Computed values

With DD-PBE0 on HSE06 geometries, we obtain for vanadium (V, which isn't a vacancy) on Zr's site in monoclinic ZrO2 [P21/c] (charge +2, spin 1/2, about C1 symmetry, nucleus: Zr with 7 O at 2.01 to 2.32 Å, 2.15 Å from the atom with the most spin) (remark: hardly checked against measurements for such a metal; a lower, rearranged state exists; the isotropic part lacks core polarization) an anisotropic component (A∥ − A_iso)/2 of the ⁹¹Zr hyperfine tensor of 0.47 MHz.
Calculations on an O atom (bonded to 1 Ga and 3 Zn; 2.69 Å from the defect) at an O vacancy holding one H (charge +1; as H on metal; the missing O was bonded to 2 Ga and 2 Zn; nearest metals Ga at 1.8 Å, Ga at 1.9 Å, Zn at 2.5 Å, Zn at 2.7 Å and Zn at 3.3 Å) in amorphous In-Ga-Zn oxide (In:Ga:Zn = 1:1:4) with r2SCAN (remark: not checked against measurements; a learned potential made the glass; includes a lasting rearrangement of the glass; without the cell's charged background, about 0.2 eV higher per unit of positive charge; with the core hole its sign may differ) yield an initial-state oxygen 1s core-electron binding energy minus its mean value in the film without defects of 0.23 eV and an O 1s BE shift (initial state only, same atom, defective minus pristine) of 0.01 eV.